First-principles data

Within DFT-r2SCAN, InTi<sub>2</sub>B<sub>2</sub> in P-6m2 is found to have a theoretical density of 5.98 g/cm³, a formation energy ΔE<sub>cp</sub> relative to the most competing phases of -24 meV per atom, a cohesive energy of 5.63 eV/atom and a DOS at the Fermi level of 0.27 per eV per atom.
Within DFT-r2SCAN, LiNaTe in F-43m is found to have a theoretical density of 3.59 g/cm³, a formation energy ΔE<sub>cp</sub> relative to the most competing phases of 118 meV per atom and a cohesive energy of 2.70 eV/atom.
Ca<sub>4</sub>SbAsO in I4mm was studied in DFT-r2SCAN, where its theoretical density equals 3.64 g/cm³, its formation energy ΔE<sub>cp</sub> relative to the most competing phases equals 1 meV per atom and its cohesive energy equals 4.28 eV/atom.
Within r2SCAN+U, disodium ditungstate in C2 is found to have a theoretical density of 5.81 g/cm³ and a formation energy ΔE<sub>cp</sub> relative to the most competing phases of 35 meV per atom.
Within r2SCAN+U, Cs2CrCl4 in C2/c is found to have a theoretical density of 3.32 g/cm³ and a formation energy ΔE<sub>cp</sub> relative to the most competing phases of 55 meV per atom.
Within r2SCAN+U, CaCrF5 in C2/c is found to have a theoretical density of 3.14 g/cm³ and a formation energy ΔE<sub>cp</sub> relative to the most competing phases of 7 meV per atom.
Within r2SCAN+rVV10, Au<sub>2</sub>TlRbBr<sub>6</sub> in Cm (spin polarisation off) is found to have a theoretical density of 6.06 g/cm³ and a cohesive energy of 2.70 eV/atom.
Within r2SCAN+rVV10, Re3Te2Cl5 in I-4 is found to have a theoretical density of 6.33 g/cm³, a formation energy ΔE<sub>cp</sub> relative to the most competing phases of 45 meV per atom and a cohesive energy of 4.19 eV/atom.
Cs2AgScBr6 in Fm-3m was studied in r2SCAN+rVV10, where its theoretical density equals 4.59 g/cm³, its formation energy ΔE<sub>cp</sub> relative to the most competing phases equals -4 meV per atom and its cohesive energy equals 3.54 eV/atom.
CrMn<sub>3</sub>F<sub>10</sub> in P-1 was studied in DFT-PBE, where its theoretical density equals 3.54 g/cm³, its formation energy ΔE<sub>cp</sub> relative to the most competing phases equals -7 meV per atom and its cohesive energy equals 4.42 eV/atom.
Fe<sub>2</sub>Na<sub>4</sub>SiAs<sub>4</sub> in I-42m was studied in DFT-r2SCAN, where its theoretical density equals 3.80 g/cm³, its formation energy ΔE<sub>cp</sub> relative to the most competing phases equals 135 meV per atom and its cohesive energy equals 3.02 eV/atom.
CsCl-type PbLi was studied in DFT-r2SCAN, where its theoretical density equals 8.01 g/cm³, its cohesive energy equals 2.52 eV/atom and its DOS at the Fermi level equals 0.32 per eV per atom.
CuTl<sub>3</sub>KCl<sub>5</sub> in Amm2 was studied in r2SCAN+rVV10, where its theoretical density equals 5.75 g/cm³, its formation energy ΔE<sub>cp</sub> relative to the most competing phases equals 29 meV per atom and its cohesive energy equals 3.15 eV/atom.
Ni<sub>2</sub>YGe in P6<sub>3</sub>/mmc was studied in DFT-r2SCAN, where its theoretical density equals 7.15 g/cm³, its formation energy ΔE<sub>cp</sub> relative to the most competing phases equals 54 meV per atom, its cohesive energy equals 4.93 eV/atom and its DOS at the Fermi level equals 0.59 per eV per atom.
Ir<sub>2</sub>KP<sub>2</sub> in I4/mmm was studied in DFT-r2SCAN, where its theoretical density equals 7.99 g/cm³, its formation energy ΔE<sub>cp</sub> relative to the most competing phases equals -86 meV per atom, its cohesive energy equals 5.11 eV/atom and its DOS at the Fermi level equals 0.22 per eV per atom.
Within r2SCAN+rVV10, cubic perovskite rubidium tin tribromide is found to have a theoretical density of 3.87 g/cm³, a formation energy ΔE<sub>cp</sub> relative to the most competing phases of 61 meV per atom and a cohesive energy of 3.02 eV/atom.